zinc-blende GaAs in F-43m, (110) surface, 18.4 Å film | DFT (PBEsol) (remark: doubtful: it includes the strain energy of another functional's geometry) | E_surf 0.74 J m⁻² [measured: surface energy 0.86 J/m² (zinc-blende, (110) face)]
rocksalt zirconium mononitride(001) in No. 225, t_film = 20.5 Å | DFT (PBEsol) | work function 2.31 eV [measured: ZrN (Fm-3m): work function 3.9 eV]
Ge2NCl in Pmn21, sheet, 2 layers | DFT (PBE) | conduction band minimum below the vacuum level 4.38 eV
tetrataenite (NiFe), (101)-oriented surface, t_film = 10.1 Å | RPBE | work function 4.58 eV
VWN2 in P-6m2, Co substituting for V (site 1 of 2), 16.7% Co | DFT-LDA | electronic DOS in a window of about ±0.4 eV centered on the Fermi energy 0.440 states/eV per atom | spin polarization near EF -5.54 % | net spin magnetisation per cell 0.928 μB | largest local magnetic moment (spin contribution) 0.848 μB
ZrTiTe2P, free-standing 2D crystal | r2SCAN meta-GGA (remark: doubtful: it includes the strain energy of another functional's geometry) | formation energy -1.12 eV atom⁻¹
K4ZnP2 in No. 166, neutral K vacancy defect (10-fold site), 28 atoms/cell | DFT (PBE) | net spin magnetisation per cell 1 μB | largest local magnetic moment (spin contribution) 0.048 μB
LaRhGe3(100) in No. 107, t_film = 6.6 Å | LDA+SOC | electronic DOS in a window of about ±0.2 eV centered on the Fermi energy 0.387 states/eV per atom
CsRbAl2As2O7 in Imm2 | HSE06@PBE | theoretical energy band gap 4.90 eV
3R-silver indium oxide, substitutional Cl on the O site, 1/14 substitution | PBE+D3(BJ) (remark: doubtful: it includes the strain energy of another functional's geometry) | substitution energy 1.55 eV
CaZnCu4 in No. 187 | DFT-LDA | formation energy -0.13 eV atom⁻¹
Ba2BiSbO4Cl2 in No. 38 | WC (remark: doubtful) | average electron effective mass 0.74 m0
CaGa2P2(11-20) in No. 194, t_film = 3.9 Å | PBE+D3 | conduction band minimum below the vacuum level 3.16 eV
SnSSe in No. 11, free-standing 2D crystal, 1 monolayer | PBE+D3 | conduction band minimum below the vacuum level 5.51 eV
InGaSSe in No. 160, substitutional Pb on the In site, 1/7 substitution | DFT-LDA (remark: doubtful: it includes the strain energy of another functional's geometry) | substitution energy 1.61 eV
Mn4SbAs3 in No. 187 | DFT (PBE) | mean atomic volume 17.1 Å^3/atom